DFT results

Task: estimate the LAK on r²SCAN geometries result for an In atom (with a share of the trapped electrons; neighbours O at 2.10, 2.23, 2.31 and 2.47 Å; nearest metal Zn at 2.65 Å; 2.6 Å from the defect) at interstitial H (charge -1; as a hydroxyl; nearest metals Zn at 2.5 Å, In at 2.6 Å, In at 2.6 Å, Ga at 2.7 Å and Zn at 2.9 Å) in amorphous phase of In-Ga-Zn-O with 5:1:6 cation stoichiometry (remark: such values missed their lab check, which had only other elements; a learned potential made the glass; it may ionize in a larger cell; metals trap two of the electrons, and in HSE06 such forms are almost never as stable as charge +1).
Answer: quadrupole coupling C_Q of ¹¹⁵In -392 MHz and field-gradient asymmetry η 0.30

Task: estimate the r²SCAN+rVV10 result for a C atom (bonded to 3 F and C; C-F 1.34 to 1.35 Å, C-C 1.52 Å) of intact adsorbed hexafluoroacetylacetone (enol) on uncovered (111) face of iridium (adsorbed at an areal density of 0.98/nm²).
Answer: height above the adsorbate-free surface's top heavy atom 3.1 Å